When HfCoGe2Si2 (No. 160) is calculated with r²SCAN, the mean atomic volume is 16.0 Å³ per atom.

When FeNi2CuN (No. 123) is calculated with HSE06 (remark: doubtful), the mean atomic volume is 11.1 Å³ per atom.

We ran r²SCAN on CaMg2PAs (No. 156) and found that its calculated E_g is 1.73 eV.

We ran MS-PBEl on CaTiCu2 (No. 123) (remark: doubtful: it includes the strain energy of another functional's geometry) and found that its enthalpy of formation is 0.00 eV atom⁻¹.

We ran LDA on CaAuAs (No. 186) and found that its enthalpy of formation is -0.93 eV atom⁻¹.

When β-WB (Cmcm) is calculated with PET-MAD-S 1.6 (machine-learned potential) (remark: without LO-TO splitting), the highest phonon wavenumber at q = 0 (without LO–TO splitting) is 655 1/cm.

We ran AM05 on NaLiBe2Sb2 (No. 164) (uniaxial [11-20] strain of +3.6%, laterally clamped) and found that its lowest q = 0 optical phonon frequency ν_opt (minus sign if imaginary) is 41.68 1/cm.

When Ag3SbO4 (No. 218) (+2% uniaxial strain parallel to [110]) is calculated with HSE06, the strain energy is 0.316 meV/atom and the uniaxial stress (tension positive) is 0.427 GPa.